Calculated properties

[transition-state theory on r2SCAN+rVV10] TiN(111) with the next layer's N sites all occupied by O, H on one in three O, and the product of MoO2Br2 reacting at O-H* to give O-MoO2Br* and HBr, reaction MoO2Br* + H2 → MoHOBr(OH)*, 0.93 nm² supercell, gas pressure 10 Pa (remark: not checked against measurements; a higher saddle may lie on the way; other bonds change too; the reference surface relaxed to a lower form): activation energy for reaction out of the adsorbed state from the Arrhenius equation at 250 °C = 1.30 eV, log10 A (s⁻¹), reaction from the adsorbed state, 250 °C = 9.4, lg(k/s⁻¹) for the reaction starting from the adsorbed state, 250 °C = -3.1, log10 of the rate constant of the reverse reaction in s⁻¹ at 250 °C = 2.9, log10 of the site-normalised forward rate (s⁻¹) at 250 °C, reverse step neglected = -10.1